First-principles data

PBEsol on HSE06 geometries run on theta-Al2O3 (C2/m), F on O's site, charge 0, spin 1/2, on the O site with 3 Al at a mean 1.79 Å, about Cs symmetry, nucleus: Al with 6 O at 1.84 to 2.01 Å, 3.23 Å from the atom with the most spin, mean of 2 alike (remark: this charge is never the stable one; the sign means little, as η is near 1) finished: ²⁷Al quadrupolar coupling constant = 2.95 MHz